crystal; case; theory; remark; result
O in place of one Ru atom 3.0 Å below the Ru(10-10) surface; O relaxes off the site; rev-vdW-DF2; -; "height of O above the clean surface's top atoms -3.03 Å; displacement of O from the lattice site 1.00 Å; distance from O to the nearest Ru 1.97 Å; Bader charge of O -0.82 e; largest displacement of a host atom 0.07 Å"
BH2Cl* → BH2* + Cl* on Ni(111); -; harmonic transition-state theory on optB88-vdW//rev-vdW-DF2; the same calculation in rev-vdW-DF2 missed its lab check on barriers; "log10 of the forward rate constant in s⁻¹ (200 °C) 10.3; log10 of the forward rate constant in s⁻¹ (300 °C) 10.8; log10 of the forward rate constant in s⁻¹ (400 °C) 11.1; log10 of the backward rate constant in s⁻¹ (300 °C, per site at unit coverages) 7.2; log10 of the reaction probability per collision from the gas (300 °C) 0.0"